Computed values

At the r2SCAN+rVV10 shifted to the HSE06 gap level, TbHoO2Br2 in P4mm shows a n∞ of 1.99, an electronic contribution to the dielectric constant of 3.97, a refractive index at 589 nm of 2.03, an optical birefringence (λ → ∞) of 0.094, an optical birefringence at 589 nm of 0.101 and an Abbe value of 38.

According to r2SCAN+rVV10 shifted to the HSE06 gap, BaH₂At in Fmmm has a n∞ of 2.01, an electronic contribution to the dielectric constant of 4.03, a refractive index at 589 nm of 2.08, an optical birefringence (λ → ∞) of 0.050, an optical birefringence at 589 nm of 0.045 and an Abbe value of 18.

At the r2SCAN+rVV10 shifted to the HSE06 gap level, C₂₈H₃₄N₄O₂ in P1̄ shows a n∞ of 1.84, an electronic contribution to the dielectric constant of 3.38, a refractive index at 589 nm of 1.97, an optical birefringence (λ → ∞) of 0.463, an optical birefringence at 589 nm of 0.717 and a direct absorption onset at α = 1 μm⁻¹ of 2.67 eV.

According to r2SCAN shifted to the HSE06 gap, Sr₂Sn(OH)₈ in P2₁/c has a n∞ of 1.64, an electronic contribution to the dielectric constant of 2.69, a refractive index at 589 nm of 1.65, an optical birefringence (λ → ∞) of 0.016, an optical birefringence at 589 nm of 0.016 and an Abbe value of 62.

According to r2SCAN shifted to the HSE06 gap, Pb₃TiO₅ in P2₁ has a n∞ of 2.23, an electronic contribution to the dielectric constant of 4.97, a refractive index at 589 nm of 2.32, an optical birefringence (λ → ∞) of 0.063, an optical birefringence at 589 nm of 0.074 and an Abbe value of 18.

At the r2SCAN+U shifted to the HSE06 gap level, CaCo(SO₄)₂ in C2/m shows a n∞ of 1.65, an electronic contribution to the dielectric constant of 2.71, a refractive index at 589 nm of 1.66, an optical birefringence (λ → ∞) of 0.026, an optical birefringence at 589 nm of 0.027 and an Abbe value of 68.

According to r2SCAN+rVV10 shifted to the HSE06 gap, Cs₂CaMgP₂ in P4̄m2 has a n∞ of 2.42, an electronic contribution to the dielectric constant of 5.84, a refractive index at 589 nm of 2.67, an optical birefringence (λ → ∞) of 0.010, an optical birefringence at 589 nm of 0.028 and a direct absorption onset at α = 1 μm⁻¹ of 2.52 eV.

At the r2SCAN shifted to the HSE06 gap level, CsBe2InF8 in C2/m shows a n∞ of 1.39, an electronic contribution to the dielectric constant of 1.92, a refractive index at 589 nm of 1.39, an optical birefringence (λ → ∞) of 0.008, an optical birefringence at 589 nm of 0.008 and an Abbe value of 99.

According to r2SCAN+rVV10 shifted to the HSE06 gap, Rb₂Hg₃Br₈ in C2/m has a n∞ of 1.87, an electronic contribution to the dielectric constant of 3.49, a refractive index at 589 nm of 1.93, an optical birefringence (λ → ∞) of 0.216, an optical birefringence at 589 nm of 0.243 and an Abbe value of 18.

At the r2SCAN+rVV10 shifted to the HSE06 gap level, C7H6CuMo2N4O7 in P-1 shows a n∞ of 2.08, an electronic contribution to the dielectric constant of 4.35, a refractive index at 589 nm of 2.18, an optical birefringence (λ → ∞) of 0.375, an optical birefringence at 589 nm of 0.461 and an Abbe value of 15.

At the r2SCAN shifted to the HSE06 gap level, K₂Ni₃Se₄ in Fddd shows a n∞ of 2.60, an electronic contribution to the dielectric constant of 6.76, a refractive index at 589 nm of 3.13, an optical birefringence (λ → ∞) of 0.081, an optical birefringence at 589 nm of 0.234 and a direct absorption onset at α = 1 μm⁻¹ of 2.11 eV.

According to r2SCAN+rVV10 shifted to the HSE06 gap, CaN2I2 in C2/m has a n∞ of 1.76, an electronic contribution to the dielectric constant of 3.11, a refractive index at 589 nm of 1.80, an optical birefringence (λ → ∞) of 0.079, an optical birefringence at 589 nm of 0.085 and an Abbe value of 27.

At the r2SCAN+rVV10 shifted to the HSE06 gap level, C₁₂H₂₆O₂ in P2₁/c shows a n∞ of 1.59, an electronic contribution to the dielectric constant of 2.53, a refractive index at 589 nm of 1.60, an optical birefringence (λ → ∞) of 0.013, an optical birefringence at 589 nm of 0.013 and an Abbe value of 74.

At the r2SCAN shifted to the HSE06 gap level, Sr2MnCrN4 in Pmmn shows a n∞ of 2.94, an electronic contribution to the dielectric constant of 8.67, a refractive index at 589 nm of 3.58, an optical birefringence (λ → ∞) of 0.380, an optical birefringence at 589 nm of 0.905 and a direct absorption onset at α = 1 μm⁻¹ of 1.68 eV.

According to r2SCAN+rVV10 shifted to the HSE06 gap, InPuBr₄ in C2/c has a n∞ of 1.97, an electronic contribution to the dielectric constant of 3.88, a refractive index at 589 nm of 2.04, an optical birefringence (λ → ∞) of 0.045, an optical birefringence at 589 nm of 0.054 and a direct absorption onset at α = 1 μm⁻¹ of 2.72 eV.

According to r2SCAN+rVV10 shifted to the HSE06 gap, C₁₃H₁₃ClN₂O₂ in P2₁ has a n∞ of 1.78, an electronic contribution to the dielectric constant of 3.17, a refractive index at 589 nm of 1.83, an optical birefringence (λ → ∞) of 0.289, an optical birefringence at 589 nm of 0.327 and an Abbe value of 22.